DFT results

With r2SCAN+rVV10, we obtain for the reaction Si-C + HBr → Si-Br + H-C of one molecule with one Si-C bond in hydrogenated amorphous silicon carbide (SiC:H) with 42% H (modelled as Si40C44H60) (at one 1.9 Å bond picked for a low transition state, with the attacked Si bonded to 4 C, and the leaving C to 4 Si at angles of 84°, 104° and 136° to the bond, in the product) (remark: the glass is a bond-switching model) a distance from the attacked Si to the leaving C of 3.06 Å, a distance from the attacked Si to the molecule's Br of 2.39 Å, a distance from the molecule's Br to the transferred H of 2.32 Å and a distance from the leaving C to the transferred H of 1.09 Å.